DFT results

Crystal & Theory & Remark & 200 °C forward rate constant, log10(k/s⁻¹) & 300 °C forward rate constant, log10(k/s⁻¹) & 400 °C forward rate constant, log10(k/s⁻¹) & log10(k$_{rev}$/s⁻¹) at 300 °C, per site at unit coverages & Reactive sticking coefficient at 300 °C (log10) \\
\hline
AlClI$_2$* → AlI$_2$* + Cl* on θ-CuAl$_2$(101) (Al/Cu-terminated) & harmonic transition-state theory on r2SCAN+rVV10//rev-vdW-DF2 & the same calculation in rev-vdW-DF2 missed its lab check on barriers & 10.3 & 10.7 & 11.0 & 11.5 & 0.0 \\